Ni3Bi2Se2 (space group R-3m, rhombohedral) | r2SCAN meta-GGA | Ni–Se nearest-neighbor distance 2.28 Å | Ni–Bi nearest-neighbor distance 2.82 Å
Ba3Sr12La (space group P4/mmm, tetragonal) | r2SCAN meta-GGA | Sr–La nearest-neighbor distance 4.06 Å | shortest Sr–Sr bond length 4.06 Å | Ba–Sr nearest-neighbor distance 4.19 Å